First-principles data

When the gas-phase electron-impact dissociative ionization e + HfClBr3 → HfBr3⁺ + Cl + 2e is calculated with ωB97M-V//ωB97X-D3(BJ) (remark: not checked against measurements), the thermochemical threshold energy at 0 K is 12.82 eV.
When the initial uptake of MoCl5 with no inhibitor on bare Mo(110) versus amorphous Si3N4 with 4.3 F and 4.3 NH per nm² (precursor pressure of 10 Pa) is calculated with transition-state theory on optB88-vdW//r2SCAN+rVV10 (no better than guessing on published processes) (remark: r2SCAN+rVV10 missed its lab check on sticking probabilities; first steps on ideal surfaces, not a film's selectivity; one patch of a glass that a learned potential made; the limits are for a further step that takes 1 s or no time; the slab has a lower form; this approach missed its lab check on selectivity; uptake on Mo(110) may be too high), the lower limit of log10 of the uptake rate on Mo(110) over that on fluorinated Si3N4 (250 °C) is 0.2, the lower limit of log10 of the uptake rate on Mo(110) over that on fluorinated Si3N4 (400 °C) is 0.8, the lower limit of log10 of the uptake rate on Mo(110) over that on fluorinated Si3N4 (550 °C) is 1.4, the upper limit of log10 of the uptake rate on Mo(110) over that on fluorinated Si3N4 (250 °C) is 3.1, the upper limit of log10 of the uptake rate on Mo(110) over that on fluorinated Si3N4 (400 °C) is 3.4 and the upper limit of log10 of the uptake rate on Mo(110) over that on fluorinated Si3N4 (550 °C) is 3.5.
We ran PBE0-D3(BJ) on gaseous Ga(SiMe3)Cl2 and found that its Ga-Si distance (centre to ligand) is 2.400 Å, its Ga-Cl distance (centre to ligand) is 2.151 Å, its intrinsic atomic orbital charge on the central Ga is 0.55 e and its Bader charge on the central Ga is 0.94 e.
We ran PBEsol on Ru cluster with 4 atoms on Pt(111) (unreacted adsorbed state) (remark: the same calculation in r2SCAN+rVV10 missed its lab check) and found that its energy of the heaped or upright form less the flat-lying form is 1.19 eV.
We ran r²SCAN on t-Hf0.5Zr0.5O2:Ga (P42/nmc) with 6.25% Ga on the cation sublattice and 1.56% charge-compensating V_O on the O sublattice (-2% biaxial strain relative to the polar phase's (111) plane, lowest-energy orientation for this phase, one Hf15Zr15Ga2O63 SQS cell) (remark: not checked against measurements; the tetragonal cell is distorted, and is tetragonal only on average; the cell is held, and may deform if free) and found that its mean optical permittivity is 4.74.
We ran PBEsol on HSE06 geometries on C on N's site next to C on Si's site in β-Si3N4 (P63/m) (charge 0, spin 1/2, on the N site with 3 Si at a mean 1.73 Å, about Cs symmetry, nucleus: Si with 4 N at 1.72 to 1.77 Å, 4.03 Å from the atom with the most spin, mean of 2 alike) and found that its net spin on the atom (in its Voronoi cell) is 0.003 electrons.
We ran transition-state theory on rev-vdW-DF2//r2SCAN+rVV10 (no better than guessing on published processes) on the initial uptake of MoCl5 after the inhibitor butanal (100 Pa; a layer with a one-molecule gap in each cell wherever it stays) on bare TiN(100) versus amorphous SiO2 with 4.1 OH per nm² (precursor at 10 Pa) (remark: this method missed its lab check on sticking probabilities; first steps on ideal surfaces, not a film's selectivity; one patch of a glass that a learned potential made; the limits are for a further step that takes 1 s or no time; the slab has a lower form; this approach missed its lab check on selectivity; uptake on SiO2 may be too low; uptake on TiN(100) may be too high) and found that its lower limit of log10 of the uptake rate on TiN(100) over that on SiO2 (550 °C) is -0.2 and its upper limit of log10 of the uptake rate on TiN(100) over that on SiO2 (550 °C) is 2.8.
When C2H5* → CH3* + CH2* on TiSi2(021) (C49, Si-term., a < c < b) is calculated with rev-vdW-DF2, the C-C distance in the transition state (breaking bond) is 2.09 Å, the magnitude of the transition state's imaginary frequency (rigid slab) is 609 cm-1, the net Bader charge on the adsorbate in the transition state is -0.96 e and the zero-point correction to the forward barrier is -0.14 eV.
We ran rev-vdW-DF2 on an Pd cluster (n = 6) deposited on α-cristobalite SiO2(101) with 4.9 Q³ (single) silanols per nm² (most stable structure located, not reacted with the substrate) (remark: the same calculation in r2SCAN+rVV10 missed its lab check; may include a change of the surface itself) and found that its binding energy per atom against isolated adatoms (positive if bound) is 1.06 eV, its energy to detach one atom as an isolated adatom is 1.55 eV, its energy per atom relative to the bulk metal is 1.81 eV, its binding energy per atom against free atoms (positive if bound) is 2.21 eV and its energy to split into adsorbed clusters of 4 and 2 atoms is 2.42 eV.
When interstitial oxygen in β-Ga2O3 (C2/m, no. 12) (charge -1, spin 1/2, about Ci symmetry, nucleus: Ga with 4 O at 1.83 to 1.91 Å, 4.58 Å from the atom with the most spin, mean of 2 alike) is calculated with DD-PBE0 on HSE06 geometries (remark: this charge is never the stable one), the quadrupole coupling eQVzz/h of ⁶⁹Ga is 26.6 MHz and the net spin on the atom (in its Voronoi cell) is 0.001 electrons.
When the gas-phase dissociative electron attachment e⁻ + InHMeCl → InHCl + CH3⁻ is calculated with PBE0-D3(BJ)//ωB97X-D3(BJ) (remark: not checked against measurements), the thermochemical threshold energy at 0 K is 2.67 eV.
When the gas-phase reaction Cu(dmp)2 → Cu(dmp) + dmp (dmp: 3-dimethylaminopropyl) is calculated with r2SCAN-D4//PBE0-D3(BJ) (remark: not checked against measurements), the bond dissociation enthalpy at 298 K is 214.3 kJ/mol.
When the dissociation of adsorbed CH3F into adsorbed CH3 and F on Mo(321) is calculated with harmonic transition-state theory on rev-vdW-DF2 (remark: this method missed its lab check on barriers), the log10 of the forward rate constant in s⁻¹ (200 °C) is 8.6, the log10 of the forward rate constant in s⁻¹ (300 °C) is 9.1, the log10 of the forward rate constant in s⁻¹ (400 °C) is 9.4, the log10 of the backward rate constant in s⁻¹ (300 °C, per site at unit coverages) is -16.1 and the log10 of the reaction probability per collision from the gas (300 °C) is -1.7.
When the aqueous conversion of [Y(HO2)3(H2O)3] (roughly capped square antiprismatic, singlet, ligand bound by 3 O and 3 OH, protonated at coordinated O ×3) to [Y(HO2)3(H2O)3] (dodecahedral, singlet, ligand bound by 3 O and 2 OH, protonated at O and coordinated O ×2) (ligand, in any protonation state: peroxide) is calculated with LC-ωPBE-D3(BJ)/SMD//B3LYP-D4 with no outer waters (remark: not checked against measurements), the standard Gibbs energy change at 25 °C is 13.2 kJ/mol.
When gaseous P(vinyl)2 (name: divinylphosphorus) is calculated with binary-encounter-Bethe (BEB) theory on Hartree-Fock orbitals with an ωB97M-V threshold (remark: not checked against measurements), the total electron-impact ionization cross section at 50 eV is 12.6 Å², the total electron-impact ionization cross section at 70 eV is 13.0 Å², the total electron-impact ionization cross section at 100 eV is 12.5 Å², the total electron-impact ionization cross section at 200 eV is 9.63 Å², the total electron-impact ionization cross section at 500 eV is 5.53 Å² and the total electron-impact ionization cross section at 1000 eV is 3.33 Å².
We ran r2SCAN-D4//ωB97X-D3(BJ) on the gas-phase DEA reaction SiFBrI2 + e⁻ → SiBrI2 + F⁻ (remark: not checked against measurements) and found that its thermochemical threshold energy at 0 K is 2.77 eV.
We ran PBE0-D3(BJ)//ωB97X-D3(BJ) on the gas-phase dissociative ionization e⁻ + CH3CF2 → CH2=CF2 + H⁺ + 2 e⁻ (parent molecule: 1,1-difluoroethyl radical) (remark: not checked against measurements) and found that its thermochemical threshold energy at 0 K is 15.41 eV.
We ran HSE06 on diffusion of interstitial phosphorus in wurtzite BeO (P6_3mc, no. 186) (path: the lowest for long-range travel, charge -1) (remark: not checked against measurements) and found that its migration barrier is 1.07 eV.
We ran ωB97M-V//ωB97X-D3(BJ) on gaseous TaH2Cp2 and found that its ground-state spin multiplicity is 2.
When the reaction Hf* + 4 F* + 3 CH4(g) → Hf vacancy + HfF(CH3)3(g) + 3 HF(g) at a top Hf atom (originally bonded to 5 F and 1 O) on a-HfO2 with an areal fluorine density of 6.7×10¹⁴ cm⁻² (1.19 nm^2 surface supercell) is calculated with RPBE//r2SCAN+rVV10 (remark: r2SCAN+rVV10 missed its lab check on which materials etch; one patch of a glass that a learned potential made; the surface is metastable, as it has a lower form), the overall reaction energy per atom removed is 8.53 eV.
We ran ωB97M-V//r2SCAN+rVV10 on the reaction Hf* + 4 F* + 2 SiH4(g) → Hf vacancy + HfH2F2(g) + 2 SiH3F(g) at a top Hf atom (originally bonded to already come out onto the surface, 6.3 Å from its site, and has 6 F) on F-covered monoclinic HfO2(-111), 18.3 F atoms/nm² (reconstructed surface, 1.31 nm² cell) (remark: r2SCAN+rVV10 missed its lab check on which materials etch; the surface has many rebuilt forms, and lower ones may exist; the surface is metastable, as it has a lower form) and found that its overall reaction energy per atom removed is 4.93 eV.
When β-Ga2O3 (C2/m) with Ce on 4.17% of the Ga sites (1.6×10²¹ cm⁻³) (periodic array of neutral dopants, site beside 6 O, at the undoped r2SCAN lattice, site symmetry m, no spin-orbit coupling) is calculated with TASK on r2SCAN geometries (remark: not checked against measurements; dopant states pin the Fermi level, so the carrier count is an estimate), the mean energy of the third-lowest majority-spin Ce f level in the conduction band (above the valence band edge) is 5.69 eV, the bottom of the third-lowest majority-spin Ce f level in the conduction band (above the valence band edge) is 5.50 eV, the top of the third-lowest majority-spin Ce f level in the conduction band (above the valence band edge) is 5.90 eV, the filling of the third-lowest majority-spin Ce f level in the conduction band is 0.0 % and the share on Ce of the third-lowest majority-spin Ce f level in the conduction band is 94 %.
We ran LAK on r2SCAN geometries on an O atom (bonded to 1 In, 1 Ga and 1 Zn; 2.75 Å from the defect) at an O vacancy holding one H (charge -1; as H on metal; the missing O was bonded to 3 In and 1 Zn; nearest metals In at 1.9 Å, In at 2.2 Å, In at 2.2 Å, In at 2.4 Å and Zn at 2.9 Å) in amorphous In-Ga-Zn oxide (In:Ga:Zn = 4:2:3) (remark: such values missed their lab check; a learned potential made the glass; it may ionize in a larger cell; metals trap two of the electrons, and in HSE06 such forms are almost never as stable as charge +1) and found that its quadrupole coupling C_Q of ¹⁷O is 4.40 MHz.
We ran RPBE ΔSCF on r2SCAN+rVV10 geometries on an O atom (bonded to 2 H, and to Ir of the surface) of intact adsorbed H2O on Ir(111)-(2×2) with 0.25 ML of O in fcc sites (surface coverage 0.98 nm⁻²) and found that its core-level O 1s binding energy (from the Fermi level, calibrated to one measured line) is 533.48 eV.
We ran RPBE on the O-decorated (21-31) twin boundary of hcp-Ru (1.07 solutes per nm² of boundary) (remark: the same calculation in r2SCAN missed its lab check) and found that its segregation energy from its most stable site in bulk Ru (negative if bound) (most stable site) is -1.95 eV.
When a pair of neutral Sc and Tl atoms in vacuum (head-on approach along the lowest potential curve found, at the stated c.m. energy) is calculated with scalar-relativistic LDA (remark: not checked against measurements; lacks spin-orbit coupling, which matters here), the distance of closest approach (at 1 eV) is 2.083 Å, the distance of closest approach (at 3 eV) is 1.947 Å, the distance of closest approach (at 10 eV) is 1.711 Å, the distance of closest approach (at 30 eV) is 1.446 Å and the distance of closest approach (at 100 eV) is 1.140 Å.
We ran TASK on r2SCAN+rVV10 geometries on 2H-WS2 (P63/mmc) with a substitutional Nb_W density of 3.7×10²⁰ cm⁻³ (2% of the W sublattice) (layered bulk, neutral dopants in a periodic supercell, undoped r2SCAN+rVV10 lattice parameters, without SOC) (remark: not checked against measurements) and found that its Fermi level below the valence band edge (undoped host with as many holes in jellium) is 0.279 eV.
We ran ωB97X-D3(BJ) on gaseous Pd(allyl)(OH)⁻ (doublet, anion of: (allyl)(hydroxo)palladium) and found that its shortest Pd-C distance (center to ligand) is 2.097 Å, its longest Pd-C distance (center to ligand) is 2.311 Å, its Pd-O distance is 2.051 Å and its O-Pd-allyl angle is 170 degrees.
When the band of the antisymmetric B-H stretch of BH2 bonded to Si (one mode per cell) at the reacting site after the step BH3(g) → BH2* + H* (at an adatom and the nearest rest atom (bare Si and bare Si)) on clean Si(111)-2×2 with adatoms (supercell cross-section 1.5 nm²) is calculated with r2SCAN+rVV10 (remark: the product may have lower forms), the mean length of the stretching bonds is 1.195 Å and the Cartesian force constant between the bond's two atoms (along the bond) is 22.0 eV/Å².
We ran transition-state theory with Eckart tunneling on ωB97M-V//ωB97X-D3(BJ) on the homogeneous gas-phase protolytic reaction between Al(CH3)2Cl and HI producing Al(CH3)2I and HCl (remark: this method missed its lab check on rates) and found that its log10 of the rate constant in cm³ molecule⁻¹ s⁻¹ (100 °C, high-pressure limit) is -14.6, its log10 of the rate constant in cm³ molecule⁻¹ s⁻¹ (200 °C, high-pressure limit) is -14.3, its log10 of the rate constant in cm³ molecule⁻¹ s⁻¹ (300 °C, high-pressure limit) is -14.1 and its log10 of the rate constant in cm³ molecule⁻¹ s⁻¹ (400 °C, high-pressure limit) is -13.9.
When an O atom (bonded to 2 In and 1 Zn; 3.90 Å from the defect) at an O vacancy (charge 0; the missing O was bonded to 2 In, 1 Ga and 1 Zn; nearest metals Ga at 1.7 Å, In at 2.0 Å, In at 2.2 Å, Zn at 2.2 Å and Zn at 3.1 Å) in amorphous InGaZnO_x (In/Ga/Zn molar ratio 2/1/1) is calculated with r²SCAN (remark: such values missed their lab check; a learned potential made the glass; it may ionize in a larger cell), the quadrupole coupling C_Q of ¹⁷O is 5.38 MHz and the field-gradient asymmetry η is 0.65.
We ran ωB97M-V//ωB97X-D3(BJ) on gaseous WO2H2 (name: dihydridodioxotungsten) and found that its O 2p share of the orbital emptied by vertical ionization is 98 % and its root-mean-square radius of the orbital emptied by vertical ionization is 1.6 Å.